manganese indium iodide MnIn2I8 (C2/m) / r²SCAN+U+rVV10 / highest spin moment in any atom-centred sphere 4.63 μ_B
HfTiGe4 (Amm2) / r²SCAN / bulk modulus 118 GPa
scandium manganese ruthenium germanide Sc3Mn2RuGe3 (Amm2) / r²SCAN / zz component of the Mn electric-field-gradient tensor in its principal axis system -3.03 ×10²¹ V/m² / asymmetry parameter of the electric field gradient at Mn 0.20 / absolute value of the nuclear quadrupole coupling constant of manganese 24.2 MHz / Mn NQR frequency ν_NQR (highest line) 7.20 MHz / zz component of the Ru electric-field-gradient tensor in its principal axis system 2.90 ×10²¹ V/m² / asymmetry parameter of the electric field gradient at Ru 0.11
NiBi intermetallic (Cmcm) / r²SCAN / per-atom electron population of the occupied Ni(3d) states 9.0 / centroid of the occupied Ni 3d PDOS (E_F = 0) -1.66 eV / per-atom electron population of the occupied Bi(6s) states 1.9 / centroid of the occupied Bi 6s PDOS (E_F = 0) -11.15 eV / per-atom electron population of the occupied Bi(6p) states 3.3 / centroid of the occupied Bi 6p PDOS (E_F = 0) -3.70 eV
C2H6N4O (P21/c) / r²SCAN+rVV10 / dE_g/dP -32.5 meV/GPa / calculated band-gap deformation potential dE_g/d ln V 0.49 eV / calculated volume deformation potential of the minimum direct band gap 0.49 eV / B 15.0 GPa
Fe2Pt intermetallic (Pnma) / r²SCAN / calculated energy band gap 0.00 eV
CeVOTe2 (C2/m) / r²SCAN / Fermi-level DOS including spin-orbit effects 0.66 per eV per atom
C19H10BrCl3O (P-1) / HSE / calculated minimum direct band gap 3.13 eV / calculated SOC-corrected band gap 2.99 eV
Y7C2NI12 (P-1) / r²SCAN+rVV10 / average QTAIM charge of Y 1.90 e / average QTAIM charge of C -1.54 e / average QTAIM charge of N -1.82 e / average QTAIM charge of I -0.70 e
La2Rh4CuSb3 (P-4m2) / r²SCAN (remark: metallic, and in good metals electrons carry most of the heat) / ratio of bulk to shear moduli (K/G) 3.44 / longitudinal speed of sound 4.46 km/s / shear wave velocity 2.04 km/s / mean acoustic wave velocity 2.30 km/s / Θ_D 249 K / minimum phonon thermal conductivity 0.63 W m⁻¹ K⁻¹
YScMg (I4mm) / r²SCAN / net spin moment 0.36 Bohr magnetons per atom
cesium zinc neptunium selenide CsZnNpSe3 (Cmcm) / r²SCAN+rVV10 / E_f -1.49 eV atom⁻¹
PbFeIO6 (P312) / r²SCAN / dE_g/dP -25.3 meV/GPa / calculated band-gap deformation potential dE_g/d ln V 2.33 eV / calculated volume deformation potential of the minimum direct band gap 2.53 eV / d ln M/d ln V 0.03 / B 92.3 GPa
MgAu5Al intermetallic (P4/mmm) / r²SCAN / per-atom electron population of the occupied Au(5d) states 9.7 / centroid of the occupied Au 5d PDOS (E_F = 0) -4.91 eV / per-atom electron population of the occupied Al(3p) states 2.6 / centroid of the occupied Al 3p PDOS (E_F = 0) -4.25 eV
iron silicide Fe3Si (P63/mmc) / r²SCAN / iron 3d density of states at the Fermi energy per eV per iron atom 0.59 / silicon 3p density of states at the Fermi energy per eV per silicon atom 0.28
K2NbO2F3 (Pnma) / r²SCAN / formation energy relative to the convex hull 0.0 meV per atom / cohesive energy E_c 5.16 eV atom⁻¹ / calculated density 3.36 g/cm3